Compound & Symmetry & Theory & Result \\
\hline
monoclinic AgFeF5 & C2/c, monoclinic & r²SCAN+U & largest atomic moment 4.01 μB; magnetisation 0.00 T; lead of parallel spins over the best other order -22 meV per magnetic atom \\
hexagonal Np2ScIr3 & P63/mmc, hexagonal & r2SCAN & density 15.86 g/cm³; energy above competing phases 79 meV/atom; cohesive energy 6.48 eV/atom; states at Fermi level 0.51 per eV per atom \\
tetragonal Lu3BiPd2N3 & P4/mmm, tetragonal & PBE & formation energy -1.17 eV per atom \\
monoclinic KAu2SbP2 & C2/c, monoclinic & r²SCAN+rVV10 & calculated least direct gap 1.09 eV \\